First-principles data

Formula, Symmetry, Functional, Remark, "E_mix (ref. AgInZrTe3 and AgInZrSe3, both P21/m) [meV/atom]"
Ag2In2Zr2Te5Se, Pm, HSE12, doubtful: it includes the strain energy of another functional's geometry, 5.695